Calculations on the gas-phase dissociative electron attachment e⁻ + RuHCl → RuCl + H⁻ with CCSD(T)//ωB97X-D3(BJ) (remark: not checked against measurements; a ground state's spin is unsure) yield a 0 K thermochemical limit for the reaction of 1.80 eV.